| Formula | Symmetry | Case | Theory | Remark | Result |
|---|---|---|---|---|---|
| amorphous InGaO_x (In/Ga = 1/5) | - | In atom (bonded to 5 O; 2.59 Å from the defect) at interstitial H (charge -1; as a hydroxyl; nearest metals Ga at 2.4 Å, Ga at 2.5 Å, In at 2.6 Å, Ga at 3.0 Å and Ga at 3.1 Å) | r2SCAN | such values missed their lab check, which had only other elements; a learned potential made the glass; metals trap two of the electrons, and in HSE06 such forms are almost never as stable as charge +1 | QCC C_Q for In-115 -243 MHz; ηQ 0.53 |
| gaseous Zn(CF3)2 | - | name: bis(trifluoromethyl)zinc | binary-encounter-Bethe (BEB) theory on G0W0 levels//ωB97X-D3(BJ) | not checked against measurements | total cross section for ionization by electron impact at 100 eV 12.7 Å²; total cross section for ionization by electron impact at 200 eV 12.0 Å²; total cross section for ionization by electron impact at 500 eV 8.29 Å²; total cross section for ionization by electron impact at 1000 eV 5.40 Å² |
| one extra W atom in porous carbon-doped silicon oxide (SiCOH) with two methyl groups for each three Si | - | defect charge 0, ensemble average over cells | DD-PBE0 on r2SCAN geometries | not checked against measurements; the glass is a bond-switching model; a saddle is unconfirmed; a lower path may be missing; charge or spin leaves the guest in some cells; an electronic state is unsure | effective migration barrier over 10 Å, measured from the lowest site 5.03 eV |
| Bi-substituted 4H-SiC (P63mc, dopant concentration 7.6×10²⁰ cm⁻³, 1.56% of C positions) | - | neutral dopants repeated periodically, hexagonal (h) site with 4 Si neighbors, r2SCAN lattice constants of the undoped host, site symmetry 3m | r2SCAN | not checked against measurements; another form is close in energy, and other methods may prefer it | strain along the c axis if the cell were allowed to relax 0.642 %; relative linear expansion perpendicular to c expected on cell optimization 0.629 %; doping-induced linear strain coefficient β (ε = βN) 8.38 Å3; calculated Eg(strained) − Eg(unstrained) for the dopant-induced lattice strain alone 0.001 eV |
| amorphous InGaZnO_x (In/Ga/Zn molar ratio 2/3/1) | - | O atom (neighbours Ga at 1.83 Å (which has 5 O), Ga at 1.96 Å (5 O), In at 2.26 Å (5 O)), defect-free, quenched sample 1, rearranged to a lower-energy structure, broadened by 1 eV, energy axis aligned to the experimental ZnO peak | r2SCAN with half a core hole | not checked against measurements; a learned potential made the glass | O K-edge absorption cross section at the 1st of 2 peaks 0.92 Mb; O K-edge XAS peak cross-section (peak 2 of 2) 1.36 Mb |
| hydroxylated monoclinic HfO2(-111), with 2.3 terminal OH and 2.3 bridging OH per nm² | - | surface O atom (bonded to 2 Hf, and to Ti of the adsorbate; 0.7 Å below the adsorbate-free surface's top heavy atom) beside the adsorbed product of the step O-H* + O-Ti(OiPr)3* → (O)2Ti(OiPr)2* + iPrOH (earlier: Ti(OiPr)4 binds at O-H and loses OiPr as iPrOH), coverage 0.76 per nm² | r2SCAN ΔSCF on r2SCAN+rVV10 geometries | its lab check passed, but had no case like this; the product may have lower forms | O 1s binding energy (referenced to the vacuum level of the adsorbate-free surface, calibrated to one measured line) 535.05 eV; ΔBE(O 1s) vs. the substrate peak -0.16 eV; O 1s CLS in the initial-state approximation, relative to the substrate peak -0.13 eV; final-state contribution to the O 1s core-level shift relative to the substrate peak -0.03 eV |
| V_OH defect (one H inside an O vacancy) in a-Ga-Sn-Zn-O with Ga:Sn:Zn = 1:2:4 | - | EF = CBM, chemical-potential references ½O₂, ½H₂ | DD-PBE0 | a learned potential made the glass; not checked against measurements | formation energy standard deviation among defect sites, charge +1 0.44 eV |
| zinc-blende GaP | F-43m | Cd on Ga's site next to N on P's site, charge -1, C3v symmetry, local vibrational mode: the highest of 2, 2-fold degenerate | r2SCAN | - | harmonic ¹⁴N → ¹⁵N isotope shift for the defect N atom -16.9 1/cm |
| inward migration of N at the Al₃Ti(110) surface with Al termination | - | N coverage 5.7 nm⁻² (4 per cell), least strongly bound atom, lowest-energy subsurface site at depth ≤ 2.15 Å → lowest-energy site at depth 2.15–5 Å, others stay on the surface | rev-vdW-DF2 + harmonic transition-state theory | not checked against measurements; a lower route may have been missed | log₁₀[k(200 °C)/s⁻¹] 1.6; log₁₀[k(300 °C)/s⁻¹] 3.6; log₁₀[k(400 °C)/s⁻¹] 5.0 |
| the aqueous cleavage of the Si-O bond of Si(OH)3-OH by H3PO4 | - | 2 further explicit waters, etchant at 1 mol/L, associative path | LC-ωPBE-D3(BJ)/SMD//B3LYP-D4 | this method missed its lab check | G_rel of the product complex (25 °C, reference: infinitely separated reactants) 8.8 kJ/mol |
| hydroxylated (0001) surface of wurtzite ZnO with 5.6 bridging OH groups per nm² | - | In atom (in C2H6InO; bonded to O and C, and to 2 O of the surface) of the adsorbed product of the step O-InEt2* + H2O → O-InEt(OH)* + C2H6 (earlier: InEt3 binds at O-H and loses Et as C2H6), adsorption density 0.92 nm⁻² | HSE06 ΔSCF on r2SCAN+rVV10 geometries | not checked against measurements; the slab has an unscreened polarization field; the product may have lower forms | core-level In 3d5/2 binding-energy shift (relative to In bonded to 3 C in gaseous InEt3) -2.34 eV |
| the reaction SiH2Cl2* → SiH2Cl* + Cl* on Ru/Si-terminated CsCl-type RuSi(110) precovered with 16.5 Ru per nm² | - | 0.97 nm² cell | RPBE//rev-vdW-DF2 | the program warned about an electronic state; an adsorbed state may be short-lived; it may split as it lands; the surface itself rearranges; a lower path, on which other bonds change too, may exist; the path may rise further; only an estimate, as no saddle converged; the reactant is unbound in this method, so this means little; the top lies below the separated reactants or products | reaction barrier measured from the adsorbed reactant -0.12 eV |
| Mo2N | I41/amd | V migration by the interstitial mechanism | r2SCAN | - | Bader charge of V in the lowest-energy configuration 0.80 e; μ(V) in the lowest-energy state 0 Bohr magnetons; defect-induced volume change upon relaxation, lowest-energy state 17.7 Å3; shortest V–N interatomic distance in the most stable configuration 1.97 Å; shortest V–Mo interatomic distance in the most stable configuration 2.12 Å |
| bare (101̄0) surface of GaN | - | ordered monolayer of the carboxylic acid C19H38O2 (R-COOH → RCOO* + H*, R = octadecyl, H* on a surface anion) | optB88-vdW on rev-vdW-DF2 geometries | not checked against measurements; a small difference, which magnifies errors | differential reaction energy per molecule from 2.43 to 3.04 molecules/nm² (negative = favorable) -5.9 eV; differential reaction energy per molecule from 3.04 to 4.06 molecules/nm² (negative = favorable) -4.3 eV |
| Q³ α-cristobalite SiO₂(101) surface (4.9 SiOH nm⁻²) | - | band of the bend of OH bonded to Si (mixed with the Si-O stretch of OH bonded to Si; motion of the slab's own bonds; one mode per cell) at the reacting site before the step O-H* + SiH2I2 → O-SiH2I* + HI, 1.6 nm² supercell | PBEsol | such values missed their lab check in r2SCAN+rVV10 | harmonic frequency 991 1/cm |
| silicon in the core of the Σ = 19 (116)[11̄0] symmetric tilt CSL boundary in bcc tungsten | - | solute in place of W, solute density per area 1.62 nm⁻² | r2SCAN + Landauer transport | this method missed its lab check on pure metals' clean boundaries; the functionals differ widely on the added resistance; may not be converged | impurity-induced excess boundary resistance (resistance × area) 0.020 fΩ m²; AR 1.32 fΩ m²; mean electron reflection probability 53.7 %; area-normalized Landauer conductance 0.4061 ×10¹⁵ S/m² |
| Sb on Ta's site in amorphous Ta4N5 | - | mean over sites | RPBE on r2SCAN geometries | not checked against measurements; a learned potential made the glass; some hops differ from the host atom's; other atoms move most in some hops; some hops don't start from their lowest state; sites were chosen for an easy hop of the host's atom | difference in vacancy-mediated diffusion activation energy from Ta self-diffusion, taken as barrier difference less vacancy binding energy -0.43 eV |
| LiNbO3-type lithium metatantalate | - | cerium on the tantalum site, each chemical potential set to the energy per atom of the pure element | rev-vdW-DF2 with HSE06 band edges | not checked against measurements | midgap formation energy 1.08 eV; favored charge state for the Fermi level at the gap center -1 e |
| amorphous InGaO_x (In/Ga = 1/2) | - | Ga atom (bonded to 5 O; 3.72 Å from the defect) at an O vacancy (charge 0; the missing O was bonded to 2 In and 2 Ga; nearest metals Ga at 1.5 Å, In at 1.8 Å, In at 2.2 Å, Ga at 2.5 Å and Ga at 3.7 Å) | r2SCAN | such values missed their lab check; a learned potential made the glass | NQCC C_Q for Ga-71 -14.8 MHz; ηQ 0.63 |
| amorphous InGaZnO_x (In/Ga/Zn molar ratio 10/1/1) | - | O atom (bonded to 2 In, 1 Ga and 1 Zn; 3.55 Å from the defect) at interstitial H (charge -1; as a hydroxyl; nearest metals In at 2.5 Å, In at 2.6 Å, In at 2.7 Å, In at 2.7 Å and In at 3.0 Å) | r2SCAN | not checked against measurements; a learned potential made the glass; it may ionize in a larger cell; metals trap two of the electrons, and in HSE06 such forms are almost never as stable as charge +1; includes a lasting rearrangement of the glass; without the cell's charged background, about 0.2 eV higher per unit of positive charge; with the core hole its sign may differ | initial-state chemical shift of the O 1s binding energy from its mean in the defect-free film 0.71 eV; initial-state contribution to the O 1s binding energy shift, referenced to the same atom with no defect present -0.27 eV |
| an adlayer of Al(CH3) on Al-terminated NiAl(100) | - | 1.0 nm² cell | rev-vdW-DF2 | not checked against measurements | mean formation energy per adsorbate at 1.0 per nm², against Al(s), CH₄(g) and H₂(g) -0.55 eV; mean formation energy per adsorbate at 2.0 per nm², against Al(s), CH₄(g) and H₂(g) -0.50 eV; mean formation energy per adsorbate at 4.0 per nm², against Al(s), CH₄(g) and H₂(g) -0.42 eV; mean formation energy per adsorbate at 6.0 per nm², against Al(s), CH₄(g) and H₂(g) -0.32 eV; mean formation energy per adsorbate at 7.0 per nm², against Al(s), CH₄(g) and H₂(g) -0.24 eV; mean formation energy per adsorbate at 8.0 per nm², against Al(s), CH₄(g) and H₂(g) -0.14 eV |
| reaction H2* + Br* → HBr* + H* on Sc/Si-terminated ScSi(010) (axes c < a < b) | - | - | r2SCAN+rVV10//rev-vdW-DF2 | not checked against measurements | surface reaction energy ΔE, each adsorbate in its own cell 2.19 eV |
| Zn-segregated Ru(0001)/TiN(001) coincidence interface | - | areal solute density 1/1.01 nm⁻², commensurate 16:11 surface cells, θ = 4.3°, ε(TiN) = 3.1%, -0.2% | r2SCAN | this method missed its lab check; an idealized interface, with no sites tried inside the TiN | Rice-Wang change in work of separation per solute atom, solute on the Ru fracture surface (negative if embrittling) -0.24 eV; change in ideal work of separation per area, solute remaining on the Ru surface -0.04 J/m^2 |
| glassy Ga₂O₃ | - | O atom (bonded to 3 Ga; 2.55 Å from the defect) (the higher in shift of 2 such) at an O vacancy holding one H (charge +1; as H on metal; the missing O was bonded to 3 Ga; nearest metals Ga at 1.9 Å, Ga at 2.1 Å, Ga at 2.1 Å, Ga at 3.0 Å and Ga at 3.2 Å) | r2SCAN | not checked against measurements; a learned potential made the glass; without the cell's charged background, about 0.2 eV higher per unit of positive charge; with the core hole its sign may differ | initial-state chemical shift of the O 1s binding energy from its mean in the defect-free film -0.13 eV; initial-state contribution to the O 1s binding energy shift, referenced to the same atom with no defect present 0.34 eV |
| Al_Ga point defect close to the interface of amorphous Al₂O₃ on amorphous InGaZnO₄ | - | 1.1 Å from interface 1 in a-InGaZnO₄, coordinated by 4 O | r2SCAN | one site in one model; shallow levels aren't counted | stable defect charge at EF − EV = 0, with EV that of a-InGaZnO₄ 1 e; charge state of lowest formation energy at the conduction band minimum of amorphous InGaZnO₄ 0.00 e |
| first transition state in the aqueous cleavage of the Si-N bond of Si(OSi(OH)3)(OH)2-NHSiH3 (a cluster model of nitride with silica on it) by water (helped by NH3) | - | 3 further explicit waters, etchant at 1 mol/L, associative path; at this point: Si-O forms and H transfer | ωB97M-V/SMD//B3LYP-D4 | - | WBI of the Si–N bond to the leaving group 0.78; IAO charge on the central Si atom 1.84 e; IAO charge q(N) of the leaving atom -1.18 e; WBI of the forming Si–O bond 0.28 |
| F on S's site beside a vacancy of S across the layer in free-standing monolayer 2H-WS2 | - | - | dielectric-dependent range-separated hybrid r2SCAN | - | favoured charge state q for EF in the middle of the gap 0.00 e; maximum stable charge state 1 e; minimum stable charge state -1 e |
| bare CoSi2(111), ending in a Si-Co-Si trilayer | - | ordered monolayer of the amine C4H11N (R-NH2 → RNH2*, R = butyl), 3.28 molecules per nm², 2 per cell | optB88-vdW on rev-vdW-DF2 geometries | not checked against measurements; not every molecule is bonded to the surface | monolayer formation energy per molecule from the uncoated substrate and the vapor (negative values favorable) -1.24 eV |
| PtAl₂ (platinum dialuminide) | No. 225 | iron on the aluminum site, chemical-potential range limited by precipitation of the pure elements or by vacancies forming spontaneously, without other compounds as competing phases | r2SCAN | not checked against measurements | solution energy of Fe under Pt-rich conditions, relative to bulk Fe 0.23 eV; solution energy of Fe under Al-rich conditions, relative to bulk Fe 1.68 eV |
| amorphous GaZnO_x (Ga/Zn = 1/1) | - | Ga atom (with a share of the trapped electrons; neighbours O at 1.87, 1.88 and 2.03 Å; H at 1.99 Å; nearest metal Zn at 2.40 Å; 1.72 Å from the defect) at an O vacancy holding one H (charge -1; as H on metal; the missing O was bonded to 2 Ga and 1 Zn; nearest metals Ga at 1.7 Å, Ga at 2.0 Å, Zn at 2.2 Å, Ga at 3.6 Å and Ga at 3.6 Å) | r2SCAN ΔSCF | not checked against measurements; a learned potential made the glass; metals trap two of the electrons; without the cell's charged background, about 0.2 eV higher per unit of positive charge | gallium 2p core-level binding energy minus its mean value in the film without defects -0.54 eV |
| (Zn, Si)-codoped w-GaN with Zn on 16.7% and Si on 16.7% of cation sites | - | film orientation (0001), 0% biaxial strain, single quasi-random Ga₃₂Zn₈Si₈N₄₈ supercell, lowest unconstrained path located for switching 48 formula units | r2SCAN+rVV10 | not checked against measurements | transition-state energy for polarization switching, relative to the initial polar state 114.7 meV per formula unit |
| wurtzite BeO | P63mc | Li on Be's site next to a vacancy of Be, in the lowest form on its migration path | r2SCAN | the pair may not be bound; a rival form or path lies close; not checked against measurements | relaxation volume of the defect with charge -3, electron chemical potential at the VBM 11.7 Å3; relaxation volume of the defect with charge -3, electron chemical potential at the CBM -12.0 Å3 |